Computed values

Within r2SCAN with semicore states, an O atom (bonded to 2 In and 2 Zn at 2.02 to 2.33 Å) in a-In-Zn-O (cation ratio In:Zn = 1:2) (defect-free quenched configuration #3) (remark: such values missed their lab check; a learned potential made the glass) is found to have a ¹⁷O quadrupolar coupling constant C_Q of 1.57 MHz.
An O atom (bonded to 2 In, 1 Ga and 1 Zn at 1.82 to 2.63 Å) in amorphous InGaZnO_x (In/Ga/Zn molar ratio 2/1/3) (defect-free quenched configuration #3) was studied in r2SCAN with semicore states (remark: such values missed their lab check; a learned potential made the glass; the sign means little, as η is near 1), where its ¹⁷O quadrupolar coupling constant C_Q equals -3.24 MHz.
An O atom (bonded to 1 Ga and 2 Zn; 2.93 Å from the defect) at an O vacancy holding one H (charge +1; as H on metal; the missing O was bonded to 1 Ga and 2 Zn; nearest metals Ga at 1.8 Å, Zn at 1.9 Å, Zn at 2.4 Å, Zn at 3.3 Å and Zn at 3.4 Å) in a-Ga-Zn-O (cation ratio Ga:Zn = 1:2) was studied in LAK on r2SCAN geometries (remark: such values missed their lab check; a learned potential made the glass; the sign means little, as η is near 1), where its ¹⁷O quadrupolar coupling constant C_Q equals 3.32 MHz.
An O atom (bonded to 3 Ga; 2.84 Å from the defect) at an O vacancy (charge 0; the missing O was bonded to 2 Ga and 1 Zn; nearest metals Ga at 1.5 Å, Ga at 1.6 Å, Zn at 3.3 Å, Ga at 3.3 Å and Ga at 3.5 Å) in a-Ga-Zn-O (cation ratio Ga:Zn = 2:1) was studied in LAK on r2SCAN geometries (remark: such values missed their lab check; a learned potential made the glass), where its ¹⁷O quadrupolar coupling constant C_Q equals 4.50 MHz.
Within r2SCAN with semicore states, an O atom (bonded to 2 In and 2 Zn at 1.93 to 2.24 Å) in a-In-Zn-O (cation ratio In:Zn = 1:5) (defect-free quenched configuration #4) (remark: such values missed their lab check; a learned potential made the glass; the sign means little, as η is near 1) is found to have a ¹⁷O quadrupolar coupling constant C_Q of -3.11 MHz.
An O atom (bonded to 4 Zn; 3.69 Å from the defect) at an O vacancy (charge +2; the missing O was bonded to 1 Ga and 2 Zn; nearest metals Zn at 1.8 Å, Ga at 2.4 Å, Zn at 2.5 Å, Zn at 2.7 Å and Ga at 2.8 Å) in amorphous InGaZnO_x (In/Ga/Zn molar ratio 1/3/6) was studied in HSE06 on r2SCAN geometries (remark: such values missed their lab check; a learned potential made the glass; includes a lasting rearrangement of the glass), where its ¹⁷O quadrupolar coupling constant C_Q equals 2.27 MHz.
Within HSE06 on r2SCAN geometries, an O atom (bonded to 3 In and 1 Zn; 3.99 Å from the defect) at an O vacancy with one H 2.4 Å away (charge -1; as H on metal; the missing O was bonded to 2 Ga and 1 Zn; the metals nearest to the vacant site are Zn at 1.4 Å, Ga at 1.4 Å, Ga at 2.0 Å, Zn at 3.4 Å and Zn at 3.7 Å) in amorphous InGaZnO4 (cooled at 3 K/ps) (remark: such values missed their lab check; a learned potential made the glass; it may ionize in a larger cell; metals trap two of the electrons, and in HSE06 such forms are almost never as stable as charge +1) is found to have a ¹⁷O quadrupolar coupling constant C_Q of 1.94 MHz.
Within r2SCAN, an O atom (bonded to 3 Ga; 2.54 Å from the defect) at an O vacancy (charge +2; the missing O was bonded to 4 Ga; nearest metals Ga at 2.0 Å, Ga at 2.1 Å, Ga at 2.5 Å, Ga at 2.7 Å and Ga at 3.1 Å) in amorphous Ga2O3 (a-Ga2O3) (remark: such values missed their lab check; a learned potential made the glass) is found to have a ¹⁷O quadrupolar coupling constant C_Q of 6.32 MHz and a quadrupolar asymmetry of 0.26.
Within LAK on r2SCAN geometries, an O atom (bonded to 2 Ga and 1 Zn; 3.85 Å from the defect) at an O vacancy with one H 2.1 Å away (charge -1; as H on metal; the missing O was bonded to 3 Ga; the metals nearest to the vacant site are Ga at 1.5 Å, Ga at 1.6 Å, Ga at 2.1 Å, Ga at 3.2 Å and Zn at 3.3 Å) in amorphous Ga-Zn oxide (Ga:Zn = 5:1) (remark: such values missed their lab check; a learned potential made the glass; metals trap two of the electrons) is found to have a ¹⁷O quadrupolar coupling constant C_Q of -5.22 MHz.
An O atom (bonded to 2 In and 1 Zn; 3.61 Å from the defect) at interstitial H (charge +1; as a hydroxyl; nearest metals In at 2.4 Å, Zn at 2.4 Å, In at 2.7 Å, Zn at 2.7 Å and In at 2.7 Å) in a-In-Zn-O (cation ratio In:Zn = 1:1) was studied in r2SCAN (remark: such values missed their lab check; a learned potential made the glass), where its ¹⁷O quadrupolar coupling constant C_Q equals 4.46 MHz and its quadrupolar asymmetry equals 0.69.
Within LAK on r2SCAN geometries, an O atom (bonded to 4 In at 2.11 to 2.46 Å) in amorphous InGaZnO_x (In/Ga/Zn molar ratio 10/1/1) (defect-free quenched configuration #7) (remark: such values missed their lab check; a learned potential made the glass) is found to have a ¹⁷O quadrupolar coupling constant C_Q of 1.52 MHz.
Within r2SCAN, an O atom (bonded to 2 In and 2 Zn; 3.43 Å from the defect) at an O vacancy with one H 2.9 Å away (charge -1; as H on metal; the missing O was bonded to 2 Ga and 1 Zn; the metals nearest to the vacant site are In at 2.1 Å, In at 2.1 Å, Zn at 2.2 Å, Zn at 3.3 Å and Ga at 3.4 Å) in amorphous InGaZnO_x (In/Ga/Zn molar ratio 2/1/2) (remark: such values missed their lab check; a learned potential made the glass; it may ionize in a larger cell; metals trap two of the electrons, and in HSE06 such forms are almost never as stable as charge +1; includes a lasting rearrangement of the glass) is found to have a ¹⁷O quadrupolar coupling constant C_Q of -2.46 MHz and a quadrupolar asymmetry of 0.24.
Within HSE06 on r2SCAN geometries, an O atom (bonded to 2 In and 1 Ga; 3.90 Å from the defect) at interstitial H (charge -1; as a hydroxyl; nearest metals Ga at 2.4 Å, Ga at 2.5 Å, In at 2.5 Å, Ga at 3.3 Å and Ga at 3.5 Å) in amorphous InGaZnO_x (In/Ga/Zn molar ratio 1/4/1) (remark: such values missed their lab check; a learned potential made the glass; the structure isn't a minimum in HSE06; metals trap two of the electrons, and in HSE06 such forms are almost never as stable as charge +1; includes a lasting rearrangement of the glass) is found to have a ¹⁷O quadrupolar coupling constant C_Q of 5.18 MHz.
Within LAK on r2SCAN geometries, an O atom (bonded to 4 Zn; 2.41 Å from the defect) at an O vacancy (charge 0; the missing O was bonded to 1 Ga and 3 Zn; nearest metals Ga at 1.5 Å, Zn at 1.6 Å, Zn at 2.7 Å, Zn at 2.8 Å and Zn at 3.1 Å) in a-Ga-Zn-O (cation ratio Ga:Zn = 1:5) (remark: such values missed their lab check; a learned potential made the glass) is found to have a ¹⁷O quadrupolar coupling constant C_Q of -3.07 MHz.
Within r2SCAN with semicore states, an O atom (bonded to 2 In and 1 Ga at 1.86 to 2.18 Å) (the lower in coupling of 2 such) in amorphous In-Ga-Zn oxide (In:Ga:Zn = 3:1:1) (defect-free, quenched sample 5) (remark: such values missed their lab check; a learned potential made the glass) is found to have a ¹⁷O quadrupolar coupling constant C_Q of 4.88 MHz.
Within HSE06 on r2SCAN geometries, an O atom (bonded to 1 In and 2 Zn; 1.97 Å from the defect) at interstitial H (charge +1; as a hydroxyl; nearest metals Zn at 2.4 Å, In at 2.5 Å, Zn at 2.5 Å, In at 2.9 Å and Zn at 3.1 Å) in a-In-Zn-O (cation ratio In:Zn = 2:1) (remark: such values missed their lab check; a learned potential made the glass) is found to have a ¹⁷O quadrupolar coupling constant C_Q of 4.39 MHz.
An O atom (bonded to 1 In and 2 Ga; 2.88 Å from the defect) at an O vacancy (charge 0; the missing O was bonded to 2 In and 1 Ga; nearest metals Ga at 1.6 Å, In at 1.8 Å, In at 2.5 Å, In at 3.3 Å and In at 3.5 Å) in amorphous InGaZnO_x (In/Ga/Zn molar ratio 4/1/1) was studied in LAK on r2SCAN geometries (remark: such values missed their lab check; a learned potential made the glass), where its ¹⁷O quadrupolar coupling constant C_Q equals 4.43 MHz.
An O atom (bonded to 1 In, 1 Ga and 2 Zn; 2.99 Å from the defect) at an O vacancy holding one H (charge -1; as H on metal; the missing O was bonded to 2 In and 2 Zn; nearest metals Zn at 1.9 Å, In at 2.1 Å, Zn at 2.7 Å, In at 3.0 Å and Ga at 3.2 Å) in amorphous InGaZnO_x (In/Ga/Zn molar ratio 1/1/2) was studied in HSE06 on r2SCAN geometries (remark: such values missed their lab check; a learned potential made the glass; metals trap two of the electrons, and in HSE06 such forms are almost never as stable as charge +1), where its ¹⁷O quadrupolar coupling constant C_Q equals 2.19 MHz.
Within LAK on r2SCAN geometries, an O atom (bonded to 3 In and 1 Ga; 3.39 Å from the defect) at an O vacancy holding two H (charge +2; as one H on metal and a hydroxyl; the missing O was bonded to 4 In; nearest metals In at 2.1 Å, In at 2.2 Å, In at 2.5 Å, In at 2.6 Å and Ga at 3.6 Å) in amorphous In-Ga oxide (In:Ga = 2:1) (remark: such values missed their lab check; a learned potential made the glass) is found to have a ¹⁷O quadrupolar coupling constant C_Q of -2.02 MHz.
An O atom (bonded to 3 In and 1 Zn at 1.98 to 2.25 Å) in amorphous InGaZnO_x (In/Ga/Zn molar ratio 5/1/6) (defect-free quenched configuration #7) was studied in r2SCAN with semicore states (remark: such values missed their lab check; a learned potential made the glass), where its ¹⁷O quadrupolar coupling constant C_Q equals 1.97 MHz.
Within LAK on r2SCAN geometries, an O atom (bonded to 2 Ga and 2 Zn at 1.89 to 2.22 Å) in a-Ga-Zn-O (cation ratio Ga:Zn = 1:1) (defect-free quenched configuration #8) (remark: such values missed their lab check; a learned potential made the glass) is found to have a ¹⁷O quadrupolar coupling constant C_Q of 2.77 MHz.
An O atom (bonded to 3 Ga; 3.39 Å from the defect) at interstitial H (charge +1; as a hydroxyl; nearest metals Ga at 2.4 Å, Ga at 2.5 Å, In at 3.0 Å, Ga at 3.2 Å and Ga at 3.3 Å) in a-In-Ga-O (cation ratio In:Ga = 1:2) was studied in LAK on r2SCAN geometries (remark: such values missed their lab check; a learned potential made the glass; includes a lasting rearrangement of the glass), where its ¹⁷O quadrupolar coupling constant C_Q equals 4.25 MHz.
An O atom (bonded to 2 Ga and 1 Zn; 3.40 Å from the defect) at interstitial H (charge +1; as a hydroxyl; nearest metals Zn at 2.4 Å, In at 2.5 Å, Zn at 2.6 Å, Ga at 2.8 Å and Zn at 3.5 Å) in amorphous InGaZnO_x (In/Ga/Zn molar ratio 1/3/2) was studied in LAK on r2SCAN geometries (remark: such values missed their lab check; a learned potential made the glass), where its ¹⁷O quadrupolar coupling constant C_Q equals 4.79 MHz.
An O atom (bonded to 4 In at 2.20 to 2.25 Å) in amorphous In2O3 (defect-free, quenched sample 7) was studied in r2SCAN with semicore states (remark: such values missed their lab check; a learned potential made the glass; the sign means little, as η is near 1), where its ¹⁷O quadrupolar coupling constant C_Q equals 1.46 MHz.
Within HSE06 on r2SCAN geometries, an O atom (neighbours Ga at 1.94 Å (which has 3 O), Zn at 1.99 Å (4 O), In at 2.12 Å (5 O), In at 2.38 Å (4 O); 2.15 Å from the defect) at an O vacancy holding one H (charge -1; as H on metal; the missing O was bonded to 2 In and 1 Ga; nearest metals In at 1.6 Å, Ga at 2.4 Å, In at 2.4 Å, Ga at 2.8 Å and Zn at 3.1 Å) in amorphous In-Ga-Zn oxide (In:Ga:Zn = 2:3:1) (remark: such values missed their lab check; a learned potential made the glass; metals trap two of the electrons, and in HSE06 such forms are almost never as stable as charge +1) is found to have a ¹⁷O quadrupolar coupling constant C_Q of -2.69 MHz and a quadrupolar asymmetry of 0.27.
Within r2SCAN, an O atom (bonded to 2 In and 3 Zn; to 2 In and 2 Zn without the defect; 3.81 Å from the defect) at an O vacancy with one H 2.1 Å away (charge -1; as H on metal; the missing O was bonded to 2 In and 2 Zn; the metals nearest to the vacant site are Zn at 1.7 Å, In at 2.0 Å, Zn at 2.3 Å, In at 2.6 Å and Zn at 2.6 Å) in a-In-Zn-O (cation ratio In:Zn = 1:3) (remark: such values missed their lab check; a learned potential made the glass; it may ionize in a larger cell; metals trap two of the electrons, and in HSE06 such forms are almost never as stable as charge +1) is found to have a ¹⁷O quadrupolar coupling constant C_Q of -1.76 MHz and a quadrupolar asymmetry of 0.80.
An O atom (bonded to 2 In and 1 Ga; 2.54 Å from the defect) at an O vacancy (charge +2; the missing O was bonded to 3 In; nearest metals In at 2.7 Å, In at 2.7 Å, Ga at 2.8 Å, In at 2.9 Å and In at 3.2 Å) in a-In-Ga-O (cation ratio In:Ga = 1:1) was studied in r2SCAN (remark: such values missed their lab check; a learned potential made the glass), where its ¹⁷O quadrupolar coupling constant C_Q equals 5.17 MHz and its quadrupolar asymmetry equals 0.17.
An O atom (bonded to 1 In and 3 Zn; 3.33 Å from the defect) at interstitial H (charge -1; as a hydroxyl; nearest metals Zn at 2.5 Å, Zn at 2.8 Å, In at 2.8 Å, In at 2.8 Å and Zn at 2.8 Å) in amorphous InGaZnO_x (In/Ga/Zn molar ratio 5/1/3) was studied in LAK on r2SCAN geometries (remark: such values missed their lab check; a learned potential made the glass; it may ionize in a larger cell; metals trap two of the electrons, and in HSE06 such forms are almost never as stable as charge +1; includes a lasting rearrangement of the glass), where its ¹⁷O quadrupolar coupling constant C_Q equals -2.76 MHz.
Within r2SCAN, an O atom (bonded to 4 In; 3.92 Å from the defect) at an O vacancy holding one H (charge -1; as H on metal; the missing O was bonded to 3 In; nearest metals In at 1.8 Å, In at 2.1 Å, In at 2.4 Å, In at 3.4 Å and In at 3.6 Å) in a-In-Zn-O (cation ratio In:Zn = 5:1) (remark: such values missed their lab check; a learned potential made the glass; it may ionize in a larger cell; metals trap two of the electrons, and in HSE06 such forms are almost never as stable as charge +1) is found to have a ¹⁷O quadrupolar coupling constant C_Q of 2.18 MHz and a quadrupolar asymmetry of 0.68.
An O atom (bonded to 1 In and 2 Ga; 3.29 Å from the defect) at interstitial H (charge -1; as H on metal; nearest metals Ga at 1.6 Å, In at 2.1 Å, Ga at 3.0 Å, Ga at 3.0 Å and Ga at 3.3 Å) in a-In-Ga-O (cation ratio In:Ga = 1:5) was studied in r2SCAN (remark: such values missed their lab check; a learned potential made the glass; usually not the lowest form at this charge), where its ¹⁷O quadrupolar coupling constant C_Q equals 6.31 MHz and its quadrupolar asymmetry equals 0.36.
Within r2SCAN with semicore states, an O atom (bonded to 3 In and 1 Ga at 2.05 to 2.16 Å) in a-In-Ga-O (cation ratio In:Ga = 3:1) (defect-free quenched configuration #6) (remark: such values missed their lab check; a learned potential made the glass) is found to have a ¹⁷O quadrupolar coupling constant C_Q of -1.80 MHz.